crystal & symmetry & system & method & remark & result \\
\hline
SiCl$_{2}$CH$_{3}$ adspecies on the Si termination of Mo$_{5}$Si$_{3}$(110) & - & - & RPBE//rev-vdW-DF2 & the same calculation in rev-vdW-DF2 missed its lab check & formation energy (gas-phase reference states: CH$_{4}$, SiH$_{4}$, HCl, H$_{2}$) -1.21 eV \\
zinc-blende GaAs & F-43m & C on As's site next to a vacancy of As, charge +1, spin 1/2, about Cs symmetry, nucleus: Ga with 3 As at 2.41 Å, 4.27 Å from the atom with the most spin, mean of 2 alike & HSE06 hybrid DFT & this charge is never the stable one & Voronoi spin population of the atom 0.123 electrons; atomic s spin population ρ$_{s}$ (PAW sphere) 0.003 electrons; p contribution to the site's PAW-sphere spin magnetisation 0.046 electrons; atomic d spin population ρ$_{d}$ (PAW sphere) 0.001 electrons \\
cubic diamond (carbon) & - & Mg-Si pair (Mg$_\text{C}$–Si$_\text{C}$), charge +1, spin 1/2, about Cs symmetry, nucleus: C with 4 C at 1.48 to 1.57 Å, 1.48 Å from the atom with the most spin, mean of 2 alike & PBEsol on HSE06 geometries & probably depends on the cell's size & ¹³C isotropic hyperfine parameter a$_{iso}$ -5.07 MHz; anisotropic ¹³C HFC A$_{aniso}$ (A∥ = A$_{iso}$ + 2A_aniso) 2.36 MHz; Voronoi spin population of the atom 0.013 electrons \\
thermal ALD of RuSi on Ru/Si-terminated CsCl-type RuSi(110) from Ru(Me-amd)2(CO)2, then SiH2I2 & - & doses: 10 Pa for 2 s then 100 Pa for 10 s, with 5 s purges, Me-amd: N,N'-dimethylacetamidinate & a mean-field microkinetic model on optB88-vdW//rev-vdW-DF2 (worse than guessing on published processes) & this model missed its lab check; growth from the precursor alone may be false; the model has no sink for the precursor's carbon, so any that stays limits growth; some by-products' volatility is assumed; saturation is unsure, as dense layers rebuild the surface; unlimited, CVD-like growth from an endless supply of gas, off the film's composition, with solid Si3N4 favoured & net growth per cycle (GPC) of Ru at 400 °C 0.23 atoms/nm²; net growth per cycle (GPC) of Si at 400 °C 0.35 atoms/nm² \\
the gas-phase ligand exchange SiH2Cl2 + SiH4 → SiH3Cl + SiH3Cl & - & - & ωB97X-D3(BJ) & - & S(products) − S(reactants) at 298 K and 1 bar 10.0 J/(mol K); ΔZPE_rxn 2.1 kJ/mol \\
a single Ge adatom on monolayer 1T-HfS2 & - & - & DFT (PBEsol) & the same calculation in r2SCAN+rVV10 missed its lab check on barriers & minimum activation energy for surface diffusion by hopping 0.544 eV \\
bare m-ZrO$_{2}$($\bar{1}$11) surface & - & surface Zr atom (bonded to 6 O, and to F of the adsorbate; 1.4 Å below the adsorbate-free surface's top heavy atom; one of 2 alike) beside intact adsorbed SiF4, coverage 0.75 per nm² & r²SCAN on r²SCAN+rVV10 geometries & at best metastable, as a reacted form is lower & net Bader charge of the zirconium atom in the ground state 2.66 e; Zr Bader charge (core-hole state, incl. hole charge) 2.71 e; initial-state Zr 3d5/2 CLS range over like atoms (max − min) 0.15 eV \\
beta-Ga2O3 & C2/m & S on O's site next to interstitial H, on the O site with 3 Ga neighbours at a mean 1.91 Å, net spin 1 μB at charge +2 and 0 μB at charge +1 & r2SCAN meta-GGA & one charge is never the lowest (negative U); the pair isn't bound at some charges; from an extrapolated curve; such values missed their lab check & Franck–Condon shift d$_{FC}$ in charge state +2, from the geometry of charge state +1 0.73 eV; Huang–Rhys factor S for relaxation in charge state +2 from the geometry of charge state +1 21 \\
silyl-transfer reaction RuOF$_{4}$ + SiH$_{2}$Cl$_{2}$ → RuO(SiHCl$_{2}$)F$_{3}$ + HF in the gas phase & - & - & CCSD(T)//ωB97X-D3(BJ) & not checked against measurements; a species has a lower, rearranged form & H(products) − H(reactants) at 298 K -109.0 kJ/mol \\
bare monoclinic HfO2(001) & - & ordered monolayer of the phosphonic acid C6H6F9O3P (R-PO(OH)2 → RPO3H* + H*, R = 1H,1H,2H,2H-perfluorohexyl, H* on a surface anion), 1.9 molecules per nm², 1 per cell & optB88-vdW on rev-vdW-DF2 geometries & not checked against measurements; the surface may rebuild to a lower form; protons moved, so the layer isn't quite the equation's product; includes a rearrangement of the surface & reaction energy per molecule relative to the uncoated surface and gas-phase molecules (negative = favorable) -5.08 eV \\
initial complex of GaH$_{2}$(CH$_{3}$) with AlH$_{3}$ on the gas-phase ligand-exchange pathway to GaH$_{3}$ + AlH$_{2}$(CH$_{3}$) & - & singlet & PW6B95-D3(BJ)//ωB97X-D3(BJ) & not checked against measurements & relative enthalpy at 298 K (vs. separated reactants) -130.1 kJ/mol \\
amorphous oxide with a metal composition of In:Ga:Zn = 1:2:1 & - & Ga atom (bonded to 5 O at 1.85 to 2.04 Å), defect-free, quenched sample 8 & LAK on r²SCAN geometries & such values missed their lab check; a learned potential made the glass & gallium-71 quadrupolar coupling C_Q 13.0 MHz \\
pristine rutile GeO$_{2}$(110) after adsorption of 5.6 HCl/nm² & - & 1.07 nm² cell & r²SCAN+rVV10 & from a provisional projection; sensitive to the slab's thickness & initial-state average ICOHP of the back bonds to O left unbroken, for surface Ge that gains 1 added Cl neighbors -6.25 eV; final-state average ICOHP of the unbroken back bonds to O of surface Ge atoms having 1 added Cl neighbours -5.44 eV \\
diamond cubic silicon & - & substitutional Zn dopant (Zn$_\text{Si}$), net spin 1 μB at charge -1 and 0 μB at charge -2 & r2SCAN meta-GGA & this level is far from its measurements; such barriers missed their lab check, and real ones can be far lower & ΔE$_{b}$ for electron capture, q = -1 (classical, from potential energy curves along the configuration coordinate) 0.13 eV \\
ordered Ga$_{0.5}$Al$_{0.5}$Sb & P$\bar{4}$m2 & Ga-site Ag (Ag$_\text{Ga}$), an ordered alloy, with the pure elements as reservoirs & HSE06 hybrid DFT & not checked against measurements & formation energy ΔE$_{f}$ with the Fermi level at the center of the bandgap 1.64 eV; most stable charge state with the Fermi level at midgap -2 e; ΔE$_{f}$(q = 0) with the Fermi energy at the VBM 2.00 eV; ΔE$_{f}$(q = -1) with the Fermi energy at the VBM 2.20 eV; ΔE$_{f}$(q = -2) with the Fermi energy at the VBM 2.73 eV \\
reaction MoH2Cp2* → MoH2(Cp)* + (Cp)* on Si-terminated tetragonal MoSi2(112) precovered with 6.1 Cl per nm² & - & 1.65 nm² cell & harmonic transition-state theory on RPBE//rev-vdW-DF2 & the surface itself rearranges; the layer rearranges into a higher form than its reference, and a lower one may exist; the search may have missed a lower arrangement of the layer; may include a further rebuilding of the surface; DFT didn't follow the whole path; may be too fast, as any rise to the separated fragments isn't counted & log10 γ (reaction probability per gas-phase collision with the surface, no blocking by the layer, 300 °C) -43.8 \\
amorphous Si2N2O with 1.7 NH2, 3.4 OH and 3.4 NH per nm² & - & reaction NH2* + H2O → OH* + NH3 (surface group's replacement), 1.18 nm² cell & r²SCAN+rVV10 & its edge-sharing tetrahedra may be unusually reactive; one patch of a glass that a learned potential made & post-reaction HOMO level of the slab relative to E$_{vac}$ (any gaseous by-product removed) -5.77 eV; slab LUMO energy relative to vacuum after the reaction step (any gaseous product removed) -1.41 eV; outward dipole moment change Δμ per cell after the reaction step, relative to the surface before it, excluding any gas-phase product -0.11 e Å \\
ordered Mg$_{0.25}$Zn$_{0.75}$Se & P$\bar{4}$3m & Mg-site Fe (Fe$_\text{Mg}$), an ordered alloy & HSE06 hybrid DFT & this method missed its lab check on levels & ZPL energy for electron capture by the +1 charge state 2.13 eV; reorganisation energy λ for electron capture by a centre of charge +1 0.29 eV; ⟨ħω⟩ (e⁻ capture, initial q = +1) 25 meV; lower bound on the electron–phonon coupling strength (Huang–Rhys S) for electron capture at defect charge +1 11.6; classical NMP barrier (e⁻ capture, initial charge state +1) 2.90 eV; peak photon energy emitted if electron capture by the +1 charge state is radiative 1.83 eV \\
alpha-AlF$_{3}$ (01$\bar{1}$2) slab with one surplus AlF$_{3}$ formula unit on the surface & - & ligand transfer F* + AlCl3 → Cl* + AlFCl2, which hands Cl to the added Al atom (originally bonded to 5 F), 1.92 nm² cell & HSE06-D3(BJ)//r²SCAN+rVV10 & not checked against measurements & adsorption energy before reaction (negative if bound) -2.43 eV; ΔE$_{r}$ from isolated reactants to desorbed products 0.07 eV; ΔE from separated reactants to adsorbed products, prior to desorption -1.48 eV; product desorption energy 1.55 eV \\
Mo3Si & Pm-3n & Zn migration by the vacancy mechanism, on Mo's site, paired with a vacancy of Mo & r2SCAN meta-GGA & not checked against measurements; an upper bound; activation energies built on it missed their lab check & activation energy for migration in three dimensions 2.49 eV; highest saddle-point energy for solute jumps, relative to the most stable solute–vacancy pair 1.04 eV \\
cubic boron arsenide & F$\bar{4}$3m & B-site Fe (Fe$_\text{B}$), net spin 5 μB at charge 0 and 4 μB at charge -1 & HISS & the spin is unsure; such values missed their lab check & vertical photoluminescence energy for electron capture at charge 0 1.59 eV; vertical photoionization energy for electron emission from charge state -1 1.66 eV; vertical emission energy for radiative hole capture at charge state -1 0.49 eV; E$_{opt}$ (vertical), hole photoionization to the valence band from charge 0 0.56 eV \\
amorphous oxide with a metal composition of In:Ga:Zn = 1:4:1 & - & Ga atom (bonded to 4 O at 1.82 to 1.90 Å), defect-free, quenched sample 8 & LAK on r²SCAN geometries & such values missed their lab check; a learned potential made the glass & gallium-71 quadrupolar coupling C_Q -17.0 MHz \\
MoSSe/MoSSe bilayer whose lower layer has its S side up and upper layer its S side down (Se-Mo-S then S-Mo-Se from the bottom), sliding from AbA BcB to AbA CaC & - & at -2% biaxial strain, sites lettered from the bottom, anions in capitals & DFT-LDA & not checked against measurements & FK-model line energy of a shear stacking boundary 1.161 eV/nm; line energy of a tensile domain wall in the Frenkel-Kontorova model 1.844 eV/nm; tensile domain wall width (Frenkel-Kontorova model) 5.83 nm \\
aqueous cleavage of the Si-C bond of SiF3-C≡CH (a cluster model of a low-k film, as made or after a plasma) by water & - & 3 further explicit waters, in pure water, associative path & LC-ωPBE-D3(BJ)/SMD//B3LYP-D4 & this method missed its lab check & largest free energy barrier at 25 °C measured from the reactants or any preceding minimum 84.1 kJ/mol; base-10 logarithm of the per-bond Eyring rate (s⁻¹) in neat water at 25 °C -1.9 \\
a-Ga-Zn-O (cation ratio Ga:Zn = 1:1) & - & O atom (bonded to 2 Ga and 1 Zn at 1.82 to 1.95 Å) (the lower in coupling of 2 such), defect-free, quenched sample 6 & LAK on r²SCAN geometries & such values missed their lab check; a learned potential made the glass & ¹⁷O C_Q 5.26 MHz \\
interstitial F in amorphous InGaZnO4 & - & charge -1, as a fluoride ion, with F bonded to Zn at 1.98 Å, In at 2.23 Å, Zn at 2.36 Å, Zn at 2.39 Å & r2SCAN meta-GGA & a learned potential made the glass & harmonic frequency of the defect's highest localized mode with the host clamped 375 1/cm \\
reaction intermediate of Si-N bond cleavage by OH⁻ ions in water for SiF$_{3}$-N(SiH$_{3}$)$_{2}$, a molecular cluster model of silicon nitride & - & 1 further explicit water, etchant at 1 mol/L, associative path; at this point: adduct & B3LYP-D4/C-PCM & - & interatomic distance r(Si-N) for the bond to the departing group 1.748 Å; Si–O distance to the incoming group 1.681 Å; angle between the newly formed bond and the leaving-group bond 123 deg \\
wurtzite AlN & P63mc & Co on Al's site, charge +1, spin 5/2, about C3v symmetry, nucleus: Al with 4 N at 1.88 to 1.92 Å, 3.1 Å from the atom with the most spin, mean of 3 alike & DD-PBE0 on HSE06 geometries & - & aluminum-27 nuclear quadrupole coupling eQV_zz/h 4.26 MHz; Voronoi spin population of the atom 0.010 electrons \\
reaction Hf(MeCp)(NH3)* → Hf(MeCp)(NH2)* + H* on Hf/N-terminated HfN(100) & - & - & rev-vdW-DF2 & this method puts whole depositions too far uphill & reaction energy at infinite separation of the adsorbed species -1.89 eV \\
otherwise bare InP(001)-(2×4) with surface heterodimers & - & reaction C(CH3)3* → H* + CH2C(CH3)2(g) (β-hydride elimination; the group's β H atom goes to a surface P atom that is bonded to its site) at the two atoms of one dimer (In-C(CH3)3 and bare P), 2.77 nm² cell & r²SCAN+rVV10 & - & d(H–P) at the TS (bond formed) 1.55 Å; transition-state interatomic distance of the C–H bond broken in the reaction 1.62 Å; transition-state interatomic distance of the In–C bond broken in the reaction, smaller of two values 2.38 Å; transition-state interatomic distance of the In–C bond broken in the reaction, larger of two values 3.09 Å; lower limit of the transition-state imaginary frequency 821 1/cm \\
zinc blende AlN with C on 2.08% of the anion sites and O on 2.08% of the anion sites & - & stress-free, Al48CN46O cell & HSE06 on r²SCAN+rVV10 geometries & not checked against measurements & VBM relative to wurtzite, aligned at the anions 0.27 eV; LUMO level relative to the wurtzite phase's LUMO, aligned at the anions -1.26 eV \\
ZrC & Fm-3m & Pt migration by the interstitial mechanism & optB86b-vdW on r²SCAN geometries & not checked against measurements & activation energy for migration in three dimensions 2.55 eV; highest saddle-point energy along the Pt diffusion path relative to bulk Pt 8.48 eV; ΔE (true interstitial − most stable form, on a host atom's site) 2.24 eV; migration barrier for purely interstitial diffusion, without occupying a host lattice site 0.30 eV \\